{"compound": "bare GaSb(110) surface", "system": "recoil ejection of Ga from the surface, Ga atom 0.77 Å below the topmost atom, with 3 Ga-Sb bonds to the surface, 5.505 eV recoil along the outward surface normal, 1.58 nm² cell, 0 K, single trajectory", "method": "r2SCAN molecular dynamics", "local magnetic moment in the atomic spheres of the Ga at 121.84 fs [μ_B]": 0.00, "local magnetic moment in the atomic spheres of the Ga at 143.61 fs [μ_B]": 0.00, "local magnetic moment in the atomic spheres of the Ga at 173.87 fs [μ_B]": 0.11, "local magnetic moment in the atomic spheres of the Ga at 208.25 fs [μ_B]": 0.16}